Calculated properties

| Compound | Symmetry | Theory | ΔE_mix vs. Cmmm Ta2O5 and Cmmm Nb2O5 [meV per atom] |
|---|---|---|---|
| TaNbO5 | C2/m | SevenNet-l3i5 (machine-learned potential) | -1.570 |